DFT results

A (100) surface slab of ScAg$_2$ (about 7 Å thick, with Au for the outermost Ag) was studied in DFT (PBEsol), where its WF equals 3.93 eV.
Within WC, La$_4$Sn$_3$ (I$\bar{4}$3d) is found to have an atomic volume of 32.7 A^3/atom.
Within RPBE, a Hg dopant on an In site in InGa$_2$AlO$_6$ (R3) (1 in 4) is found to have a total magnetic moment per cell of 1 μ_B and a maximum local spin moment of 0.127 μ_B.
HfZrO$_4$ (hafnium zirconate) (Pc) was studied in HSE06@PBE, where its calculated minimum direct energy gap equals 6.268 eV.
Within PBE+D3(BJ), brucite MgH2O2 (P-3m1) is found to have an average electron effective mass of 0.43 m_e.
Within r2SCAN meta-GGA, a neutral K vacancy in K$_2$GeAs$_2$ (Ibam) (30-atom cell) is found to have a mean radial displacement of the defect's first coordination shell (positive outward) of 0.018 Å and a largest atomic shift in the host crystal of 0.332 Å.
Within DFT-LDA, a Sb dopant on a P site (site 3 of 5) in In$_2$GaAl$_2$P$_5$ (Cm) (1 in 15) (remark: doubtful: it includes the strain energy of another functional's geometry) is found to have a substitutional energy of 0.67 eV.
a ZnTi$_4$As$_4$Se(0 0 1) slab (I4/mmm) (7.6 Å film) was studied in rev-vdW-DF2, where its WF equals 4.11 eV.
A Si dopant on a P site (site 2 of 4) in GaAl$_4$P$_4$As (Cm) (1 in 12) was studied in RPBE (remark: doubtful: it includes the strain energy of another functional's geometry), where its substitutional energy equals 2.54 eV.
Within PBE+D3(BJ), a MgCdZn$_2$S$_4$(11$\bar{2}$0) slab (P3m1) (9.8 Å film) is found to have an E$_{vac}$ − E$_{CBM}$ of 3.67 eV.
The (110) surface of chalcopyrite ZnSnP2 (I-42d) (8.0 Å film) was studied in DFT (PBEsol), where its surface energy per unit area equals 0.80 J m-2.
a PtCuAl$_3$(11$\bar{2}$0) slab (P3m1) (8.5 Å film) was studied in RPBE, where its WF equals 4.54 eV.
Within DFT (PBEsol), a B2 ZrRu(1 1 0) slab (Pm$\bar{3}$m) (4.6 Å film) is found to have a calculated electronic band gap of 0.00 eV.
Within DFT (PBEsol), a neutral Zr vacancy (6-fold site) in Zr3Sn3N8 (R-3m) (28-atom cell) is found to have a total magnetic moment per cell of 3.981 μ_B and a maximum local spin moment of 0.310 μ_B.
In$_2$PSb (R3m) was studied in DFT (PBE), where its unit-cell edge length a equals 4.445 Å, its unit cell dimension c equals 21.89 Å, its theoretical density equals 5.086 g/cm3, its ⟨d$_{NN}$⟩ equals 2.656 Å and its shortest interatomic contact equals 2.578 Å.
Within PBEsol+D3(BJ), the (0 0 1) surface plane of InSe (indium(II) selenide) (Pnnm) (8.3 Å film) is found to have an ionization potential (IP) of 5.38 eV.
Within DFT (PBE), SrIrO3 (Cmcm) (remark: doubtful) is found to have a density of states within about 0.4 eV of the Fermi energy of 0.504 states/eV per atom.
WMoSe$_4$ (Pmmn) was studied in PBE+D3(BJ), where its E$_f$ equals -0.62 eV per atom.
Within DFT (PBE), Sn substituting for Sb in In4SbAs3 (P-43m) (1 in 4) (remark: doubtful) is found to have a total magnetic moment per cell of 0.473 μ_B and a maximum local spin moment of 0.056 μ_B.
A (11-20) film of PtCu (about 10 Å thick ({110} on the underlying cubic axes), with Co for the outermost Cu) was studied in DFT (PBE), where its spin polarization near E$_F$ equals -57.55 % and its maximum local spin moment equals 2.115 μ_B.
Within DFT-LDA, Pb2SeS (P4/mmm) is found to have a Γ-point frequency of the computational cell's topmost phonon branch of 112.0 1/cm.
NaSmS$_2$ (R$\bar{3}$m) was studied in DFT-LDA, where its atomic volume equals 22.0 A^3/atom.
The (010) surface of HfW2TiO8 (Cmmm) (10.3 Å film) was studied in DFT (PBE), where its WF equals 4.65 eV.
Within PW91, Sc$_3$InGa$_2$Al$_2$O$_{12}$ (R3) (remark: doubtful) is found to have a harmonic average of the effective mass of holes over crystal directions of 2.286 m_e.